First-principles data

LAK on r2SCAN geometries gives a Zn atom (bonded to 5 O; 3.45 Å from the defect) at interstitial H (charge -1; as a hydroxyl; nearest metals Ga at 2.4 Å, Ga at 2.5 Å, Zn at 2.8 Å, Ga at 2.9 Å and Ga at 3.1 Å) in glassy InGaZnO4 (remark: such values missed their lab check; a learned potential made the glass; metals trap two of the electrons, and in HSE06 such forms are almost never as stable as charge +1) a nuclear quadrupole coupling constant C_Q of ⁶⁷Zn of 24.2 MHz.